Relaxed structures from a DFT study of a free-standing 0.84 nm diameter [110] nanowire of Ta2Si (I4/mcm); 30 atoms per repeat

They can include metastable forms, forms that only their symmetry keeps from distorting, and reference structures, such as a clean host or a free molecule. Many lattices were held, and may come from another functional.

A wire (10 Si and 20 Ta atoms), relaxed in PBEsol:
30
Lattice="8.7257 0 0 0 19.1 0 0 -9.55 16.5411" pbc="T F F"
Ta 5.231 2.822 5.038
Ta 7.858 2.822 5.038
Ta 0.81 5.101 4.972
Ta 3.553 5.101 4.972
Ta 2.181 7.219 5.819
Ta 2.181 2.861 6.204
Ta 6.544 5.068 6.237
Si 4.477 6.624 6.857
Si 8.611 6.624 6.857
Si 0.08 1.556 7.06
Si 4.283 1.556 7.06
Si 0.044 3.994 7.078
Si 4.319 3.994 7.078
Ta 6.544 2.717 7.701
Ta 2.181 5.465 7.789
Ta 6.544 7.515 8.084
Ta 0.823 2.842 9.221
Ta 3.54 2.842 9.221
Ta 5.104 5.181 9.171
Ta 7.984 5.181 9.171
Ta 0.689 7.469 9.16
Ta 3.673 7.469 9.16
Ta 6.544 3.034 10.4
Ta 2.181 5.048 10.462
Ta 6.544 7.445 10.589
Si 0.057 6.398 11.432
Si 4.306 6.398 11.432
Si 0.086 3.908 11.488
Si 4.277 3.908 11.488
Ta 6.544 5.089 11.876

A wire (10 Si and 20 Ta atoms), relaxed in r2SCAN:
30
Lattice="8.7257 0 0 0 19.1 0 0 -9.55 16.5411" pbc="T F F"
Ta 5.241 2.794 5.019
Ta 7.848 2.794 5.019
Ta 0.805 5.112 4.954
Ta 3.558 5.112 4.954
Ta 2.181 7.226 5.81
Ta 2.181 2.863 6.181
Ta 6.544 5.074 6.214
Si 4.476 6.626 6.858
Si 8.613 6.626 6.858
Si 0.082 1.553 7.05
Si 4.281 1.553 7.05
Si 0.036 3.989 7.061
Si 4.327 3.989 7.061
Ta 6.544 2.703 7.708
Ta 2.181 5.457 7.786
Ta 6.544 7.532 8.088
Ta 0.811 2.831 9.225
Ta 3.552 2.831 9.225
Ta 5.102 5.18 9.173
Ta 7.986 5.18 9.173
Ta 0.682 7.488 9.168
Ta 3.681 7.488 9.168
Ta 6.544 3.017 10.435
Ta 2.181 5.04 10.486
Ta 6.544 7.469 10.61
Si 0.05 6.405 11.434
Si 4.313 6.405 11.434
Si 0.074 3.907 11.498
Si 4.289 3.907 11.499
Ta 6.544 5.098 11.914

A wire (10 Si and 20 Ta atoms, net moment 1.6 μB), relaxed in r2SCAN:
30
Lattice="8.7257 0 0 0 19.1 0 0 -9.55 16.5411" pbc="T F F"
Ta 5.229 2.792 5.017
Ta 7.86 2.792 5.017
Ta 0.809 5.114 4.956
Ta 3.554 5.114 4.956
Ta 2.181 7.24 5.83
Ta 2.181 2.87 6.197
Ta 6.544 5.076 6.219
Si 4.466 6.624 6.867
Si 8.623 6.624 6.867
Si 0.085 1.554 7.049
Si 4.278 1.554 7.049
Si 0.032 3.99 7.062
Si 4.331 3.99 7.062
Ta 6.544 2.697 7.701
Ta 2.181 5.428 7.782
Ta 6.544 7.535 8.07
Ta 0.814 2.826 9.227
Ta 3.549 2.825 9.227
Ta 5.102 5.175 9.172
Ta 7.987 5.175 9.172
Ta 0.663 7.5 9.171
Ta 3.7 7.5 9.171
Ta 6.544 3.014 10.431
Ta 2.181 5.047 10.496
Ta 6.544 7.471 10.59
Si 0.049 6.404 11.431
Si 4.313 6.404 11.431
Si 0.074 3.906 11.499
Si 4.289 3.906 11.499
Ta 6.544 5.102 11.901
